The (100) surface of AgAl in P2/m (8.6 Å film) was studied in PET-MAD-S 1.6 (machine-learned potential), where its surface energy equals 1.06 J/m2. Within WC, the (101̄1) 3R-calcium disilicide surface in #166 (16.1 Å film) (remark: doubtful: it includes the strain energy of another functional's geometry) is found to have a surface energy of 1.02 J/m2. the (112̄0) trigonal Ge₂SbAuTe₅ surface in #156 (6.3 Å film) was studied in DFT-PBE, where its surface energy equals 0.23 J/m2. Within DFT-PBE, the (010) monoclinic Si₂CGe surface in #8 (5.2 Å film) is found to have a surface energy of 1.11 J/m2. the (110) tetragonal Al₂CuNi surface in #123 (8.3 Å film) was studied in DFT (LDA), where its surface energy equals 1.60 J/m2. As measured, Sn (phase not stated) has a mean surface energy of 0.685 J/m² (at high temperature, zero creep). the (100) bct tin surface in #139 (11.9 Å film) was studied in DFT-PBEsol, where its surface energy equals 0.58 J/m2. Within DFT-PBEsol, the (100) surface of CsRbSe in P4/nmm (5.7 Å film) is found to have a surface energy of 0.18 J/m2. the (112̄0) trigonal Ga₂NAs surface in #156 (3.6 Å film) was studied in PET-MAD-S 1.6 (machine-learned potential), where its surface energy equals 0.11 J/m2. the (010) orthorhombic MoNb surface in #65 (13.8 Å film) was studied in AM05 (remark: doubtful: it includes the strain energy of another functional's geometry), where its surface energy equals 2.82 J/m2. Within DFT-r2SCAN, the (010) orthorhombic copper diselenide surface (15.3 Å film) (remark: doubtful: it includes the strain energy of another functional's geometry) is found to have a surface energy of 0.21 J/m2. the (111) antifluorite lithium selenide surface (6.9 Å film) was studied in PET-OMat-S (machine-learned potential), where its surface energy equals 0.28 J/m2. Within DFT-PBEsol, the (101̄0) trigonal Ga₃LiNa₂S₃Se₃ surface in #157 (5.6 Å film) (remark: doubtful: it includes the strain energy of another functional's geometry) is found to have a surface energy of 0.23 J/m2.